compound, symmetry, functional, isotropic aggregate V_S [km/s], Debye characteristic temperature from elastic data [K]
Ba2Zn4Al2SiGe, Amm2, PET-OMat-S (machine-learned potential), 2.485, 291.1
Rb2Zn2OSe2, C2/m, HISS, 2.028, 232.2
LiAgGa2Te4, I-4, PET-OMAD-S (machine-learned potential), 1.687, 181.8
Al3InP2As2, Pmm2, DFT (PBEsol), 3.214, 375.9